Task: estimate the PBE0 result for BaCa3Ti8F40 (space group Cm).
Answer: magnetic moment per atom 0.00 μ_B/atom

Task: estimate the r²SCAN result for MgZr2Te4 (space group P-1).
Answer: density ρ 5.98 g/cm3, E_hull (compound itself excluded from the hull) 41 meV/atom, atomization energy per atom 4.19 eV atom⁻¹ and total density of states (TDOS) at E_F 0.19 per eV per atom